{"formula": "α-cristobalite SiO2(101) with 4.9 single silanols per nm²", "case": "reaction O-Ti(OEt)3* + H → O-Ti(OEt)2* + EtOH (ligand's removal by a hydrogen atom; following O-H* + Ti(OEt)4 → O-Ti(OEt)3* + EtOH; the grafted Ti is bonded to one O of the surface), 1.63 nm² cell", "xc": "transition-state theory on HSE06-D3(BJ)//r²SCAN+rVV10 with a ωB97M-V cluster correction", "remark": "not checked against measurements", "log_10 r for barrier crossing from the gas phase (r in s⁻¹ per unoccupied site, p = 1 Torr, T = 100 °C)": -0.4, "log_10 r for barrier crossing from the gas phase (r in s⁻¹ per unoccupied site, p = 1 Torr, T = 200 °C)": 0.7, "log_10 r for barrier crossing from the gas phase (r in s⁻¹ per unoccupied site, p = 1 Torr, T = 300 °C)": 1.3, "log_10 r for barrier crossing from the gas phase (r in s⁻¹ per unoccupied site, p = 1 Torr, T = 400 °C)": 1.8}